When InY3S6 in R3, No. 146 is calculated with PBEsol, the cell volume per atom is 24.0 Å^3/atom.